1. HfO2(-111) (monoclinic, hydroxylated, 2.3 terminal OH nm⁻² + 2.3 bridging OH nm⁻²), surface Hf atom (bonded to 7 O; 1.5 Å below the adsorbate-free surface's top heavy atom) beside the adsorbed product of the step O-H* + SiMe3(NMe2) → O-SiMe3* + HNMe2, θ = 0.76 nm⁻²: PBEsol ΔSCF on r²SCAN+rVV10 geometries (remark: its lab check passed, but had no case like this; its calibration, in a metal, may not carry over; the product may have lower forms; less sure for a transition metal in a compound) core-level Hf 4f7/2 binding energy (from the vacuum level of the adsorbate-free surface, calibrated to one measured line) 21.28 eV